First-principles data

spinel indium zinc sulfide, wavelength: 355, thickness: 2000, diameter: 50, bias: 3, gap: HSE06, bands: semilocal; AMSET (on r²SCAN's bands); electron mobility in the photodiode: 359.6 cm2/V·s; μh (photodiode): 9.9 cm2/V·s
Al3Ga5Zn4O16 [Pmma]; AMSET (on r²SCAN's bands); electron mobility in the photodiode: 209.7 cm2/V·s; μh (photodiode): 11.2 cm2/V·s
CdZn(CN2)2 [I212121], wavelength: 248, thickness: 2000, diameter: 50, bias: 3, gap: HSE06, bands: semilocal; AMSET (on r²SCAN's bands); electron mobility in the photodiode: 11.1 cm2/V·s; μh (photodiode): 2.3 cm2/V·s
orthorhombic strontium hafnium oxide [Pnma], wavelength: 193, thickness: 2000, diameter: 80, bias: 5, gap: HSE06, bands: semilocal; AMSET (on r²SCAN's bands); electron mobility in the photodiode: 37.5 cm2/V·s; μh (photodiode): 3.2 cm2/V·s
Ba3P2S8 [P21/c]; AMSET (on r²SCAN's bands); electron mobility in the photodiode: 13.4 cm2/V·s; μh (photodiode): 5.3 cm2/V·s
Tm2O3 (thulia) [Ia-3], wavelength: 213, thickness: 1200, diameter: 40, bias: 3, gap: HSE06, bands: semilocal; AMSET (on r²SCAN's bands); electron mobility in the photodiode: 112.2 cm2/V·s; μh (photodiode): 16.4 cm2/V·s
chalcopyrite ZnGeAs2 [I-42d], wavelength: 630, thickness: 500, diameter: 5, bias: 0, gap: HSE06, bands: semilocal, shift: 0.16; AMSET (on r²SCAN's bands) (remark: with an input set by hand); electron mobility in the photodiode: 14940.7 cm2/V·s; μh (photodiode): 680.1 cm2/V·s
GaYLuSbO7 [C2/c], wavelength: 248, thickness: 2000, diameter: 50, bias: 3, gap: HSE06, bands: semilocal, hole mobility: 2.5; AMSET (on r²SCAN's bands) (remark: with an input set by hand); electron mobility in the photodiode: 80.5 cm2/V·s
Th3PbO8 [P4/nbm], wavelength: 248, thickness: 2000, diameter: 80, bias: 5, gap: HSE06, bands: semilocal; AMSET (on r²SCAN's bands); electron mobility in the photodiode: 22.4 cm2/V·s; μh (photodiode): 3.6 cm2/V·s
GaZnKAs2 [Pnma], wavelength: 940, thickness: 600, diameter: 5, bias: 1.2, gap: HSE06, bands: hse06; AMSET (on HSE06's bands); electron mobility in the photodiode: 107.1 cm2/V·s; μh (photodiode): 146.8 cm2/V·s
HfSnO4 [Cmmm]; AMSET (on r²SCAN's bands); electron mobility in the photodiode: 149.8 cm2/V·s; μh (photodiode): 13.7 cm2/V·s
BiAl3In2Sb4 [R3m], wavelength: 940, thickness: 800, diameter: 10, bias: 2.8, gap: HSE06, bands: hse06; AMSET (on HSE06's bands); electron mobility in the photodiode: 2689.6 cm2/V·s; μh (photodiode): 1119.6 cm2/V·s
Cd2GeSiAs4 [I-4], wavelength: 850, thickness: 800, diameter: 10, bias: 2.8, gap: HSE06, bands: hse06; AMSET (on HSE06's bands); electron mobility in the photodiode: 3758.0 cm2/V·s; μh (photodiode): 470.0 cm2/V·s
SiSe2 (silicon(IV) selenide) [Ibam], wavelength: 248, thickness: 2000, diameter: 50, bias: 3, gap: HSE06, bands: semilocal; AMSET (on r²SCAN's bands); electron mobility in the photodiode: 56.0 cm2/V·s; μh (photodiode): 24.7 cm2/V·s
BeZnO2 [I-42d], wavelength: 193, thickness: 1200, diameter: 40, bias: 3, gap: HSE06, bands: semilocal; AMSET (on r²SCAN's bands); electron mobility in the photodiode: 172.7 cm2/V·s; μh (photodiode): 11.7 cm2/V·s
Sn3S4 [C2/m]; AMSET (on HSE06's bands); electron mobility in the photodiode: 178.0 cm2/V·s; μh (photodiode): 75.8 cm2/V·s
OsAs2P2 [P21/c], wavelength: 650, thickness: 1000, diameter: 20, bias: 1, gap: HSE06, bands: hse06; AMSET (on HSE06's bands); electron mobility in the photodiode: 382.6 cm2/V·s; μh (photodiode): 173.9 cm2/V·s
SiS2 [P42/nmc], wavelength: 248, thickness: 2000, diameter: 50, bias: 3, gap: HSE06, bands: semilocal, shift: 0.6; AMSET (on r²SCAN's bands) (remark: with an input set by hand); electron mobility in the photodiode: 138.8 cm2/V·s; μh (photodiode): 34.6 cm2/V·s
NbHfN3 [R-3], wavelength: 355, thickness: 2000, diameter: 80, bias: 5, gap: HSE06, bands: semilocal; AMSET (on r²SCAN's bands); electron mobility in the photodiode: 105.4 cm2/V·s; μh (photodiode): 50.5 cm2/V·s
AlGaHgGeAs4 [I-4], wavelength: 940, thickness: 600, diameter: 5, bias: 1.2, gap: HSE06, bands: hse06; AMSET (on HSE06's bands); electron mobility in the photodiode: 4461.6 cm2/V·s; μh (photodiode): 221.5 cm2/V·s
inverse spinel magnesium indate [Imma]; AMSET (on r²SCAN's bands); electron mobility in the photodiode: 250.4 cm2/V·s; μh (photodiode): 4.4 cm2/V·s
Zr3O3N2 [Cmcm]; AMSET (on r²SCAN's bands); electron mobility in the photodiode: 67.3 cm2/V·s; μh (photodiode): 57.7 cm2/V·s
MgIn2Te4 [I-4], wavelength: 430, thickness: 400, diameter: 20, bias: 0.8, gap: HSE06, bands: semilocal; AMSET (on r²SCAN's bands); electron mobility in the photodiode: 241.6 cm2/V·s; μh (photodiode): 38.1 cm2/V·s
MgBiO3 [R3], wavelength: 430, thickness: 400, diameter: 20, bias: 0.8, gap: HSE06, bands: semilocal; AMSET (on r²SCAN's bands); electron mobility in the photodiode: 6.9 cm2/V·s; μh (photodiode): 6.6 cm2/V·s
BiS2 [C2/m], wavelength: 530, thickness: 500, diameter: 5, bias: 0, gap: HSE06, bands: semilocal; AMSET (on r²SCAN's bands); electron mobility in the photodiode: 67.0 cm2/V·s; μh (photodiode): 17.0 cm2/V·s
thortveitite-type indium pyrosilicate, wavelength: 248, thickness: 2000, diameter: 80, bias: 5, gap: HSE06, bands: semilocal; AMSET (on r²SCAN's bands); electron mobility in the photodiode: 67.0 cm2/V·s; μh (photodiode): 1.3 cm2/V·s
InSiSe3 [R-3], wavelength: 470, thickness: 400, diameter: 20, bias: 0.8, gap: HSE06, bands: semilocal; AMSET (on r²SCAN's bands); electron mobility in the photodiode: 241.6 cm2/V·s; μh (photodiode): 23.5 cm2/V·s
InBiSrBaO6 [P2_1], wavelength: 580, thickness: 500, diameter: 5, bias: 0, gap: HSE06, bands: semilocal, shift: -0.62; AMSET (on r²SCAN's bands) (remark: with an input set by hand); electron mobility in the photodiode: 46.1 cm2/V·s; μh (photodiode): 4.0 cm2/V·s
InCl2F [Immm], wavelength: 193, thickness: 2000, diameter: 80, bias: 5, gap: HSE06, bands: semilocal; AMSET (on r²SCAN's bands); electron mobility in the photodiode: 22.5 cm2/V·s; μh (photodiode): 0.9 cm2/V·s
MoO3 (molybdic oxide) [P2_1], wavelength: 355, thickness: 2000, diameter: 50, bias: 3, gap: HSE06, bands: semilocal; AMSET (on r²SCAN's bands) (remark: without piezoelectric scattering); electron mobility in the photodiode: 43.4 cm2/V·s; μh (photodiode): 7.2 cm2/V·s
BaGe2O5 (barium digermanate) [Cmce]; AMSET (on r²SCAN's bands); electron mobility in the photodiode: 66.9 cm2/V·s; μh (photodiode): 2.3 cm2/V·s
Zn2Cd2BaSe5 [P-4m2], wavelength: 355, thickness: 2000, diameter: 80, bias: 5, gap: HSE06, bands: semilocal; AMSET (on r²SCAN's bands); electron mobility in the photodiode: 157.8 cm2/V·s; μh (photodiode): 6.2 cm2/V·s